Computed values

substitutional N on the O site in amorphous In-Ga-O (In:Ga = 1:2), defect charge 0, two Ga–N bonds of 1.85 and 1.91 Å and one In–N bond of 2.09 Å
functional: r2SCAN
remark: a learned potential made the glass
Bader partial charge on that nitrogen: -1.16 e

N on O's site in amorphous InGaZnO4 (cooled at 270 K/ps), charge 0, with N bonded to Zn at 1.87 Å, Zn at 1.94 Å, In at 2.09 Å, In at 2.37 Å
functional: r2SCAN
remark: a learned potential made the glass
Bader partial charge on that nitrogen: -1.21 e

N occupying the oxygen site in amorphous 2:1:3 In-Ga-Zn oxide, charge 0, with N bonded to Zn at 1.96 Å, Zn at 2.06 Å, In at 2.09 Å, In at 2.19 Å
functional: r2SCAN
remark: a learned potential made the glass
Bader partial charge on that nitrogen: -1.24 e

N on O's site in amorphous In-Ga-Zn oxide (In:Ga:Zn = 4:2:3), charge 0, with N bonded to Zn at 1.86 Å, Ga at 1.89 Å, In at 2.17 Å
functional: r2SCAN
remark: a learned potential made the glass
Bader partial charge on that nitrogen: -1.17 e